Computed values

r2SCAN+rVV10 gives the neutral Au self-interstitial (Au_i) in Ni3Au2CuSn6 (P-31m) (simulation box of 36 atoms) a D(E) averaged from about 0.4 eV below to about 0.4 eV above EF of 0.388 states/eV per atom. PBE0 gives a neutral I vacancy (V_I) (site 1 of 2) in NbOBrI2 (C2) (simulation box of 30 atoms) (remark: doubtful) a calculated largest Eg near the Fermi energy of 1.704 eV. DFT-r2SCAN gives a La5InSe4(100) slab (I4/m) (9.7 Å thin film) a mean nearest-neighbour distance of 2.979 Å, a geometric slab thickness excluding atomic radii of 8.872 Å and a min. internuclear distance of 2.895 Å. DFT-PBEsol gives an InNiGe(110) slab (F-43m) (4.2 Å thin film) a D(E) averaged from about 0.2 eV below to about 0.2 eV above EF of 0.575 states/eV per atom. DFT-HSE06 gives a Ca4AlSn3(101) slab (I4/mcm) (10.6 Å thin film) a calculated Eg (direct) of 0.558 eV. DFT-r2SCAN predicts that a Nb-on-Ti substitution (Nb_Ti) in TiNi2ZnAl4 (I4/mmm) (site fraction 1/4) has a substitutional energy of -0.14 eV. DFT-r2SCAN gives a neutral B vacancy (V_B) in Hf3BSe3 (P2_1/m) (simulation box of 28 atoms) a D(E) averaged from about 0.4 eV below to about 0.4 eV above EF of 0.263 states/eV per atom. DFT-r2SCAN gives the (010) surface of InPd4Sb3 (Imm2) (11.2 Å film) a D(E) averaged from about 0.2 eV below to about 0.2 eV above EF of 0.612 states/eV per atom. DFT-PBEsol gives a (10-11)-oriented slab of Mo2O3 (with a thickness of about 10 Å) a D(E) averaged from about 0.2 eV below to about 0.2 eV above EF of 0.358 states/eV per atom. DFT-r2SCAN gives a RbKAuAs(110) slab (Ama2) (7.3 Å thin film) an E_vac − EF of 2.45 eV. DFT-HSE06 predicts that a neutral Zn vacancy (site 2 of 4) in SrCa3Zn8 (P3m1) (36-atom cell, from the pure elements) (remark: doubtful: it includes the strain energy of another functional's geometry) has a defect formation energy of 1.47 eV. PBEsol+DMFT predicts that a neutral Co antisite on the Ir site (Co_Ir) in Ir2CoAl3 (P4/mmm) (simulation box of 24 atoms) has a largest long-lived d-shell local moment in the paramagnetic state of 0.276 μB and a largest equal-time local magnetic moment of any d shell of 1.367 μB. HISS predicts that a (101) film of Ag6Al (about 9 Å thick ({771} on the underlying cubic axes), with Zn for the outermost Ag) has a calculated band gap Eg of 0.00 eV. DFT-r2SCAN gives a Sc2Ni2Si(010) slab (C2/c) (5.0 Å thin film) a γ_surf of 1.78 J m-2. sX-LDA predicts that a RbAuBr4(001) slab (P2_1/c) (13.1 Å thin film) has an electron affinity of 5.62 eV. DFT-HSE06 gives RhNbO4 (P2/c) an E_f of -1.97 eV/atom.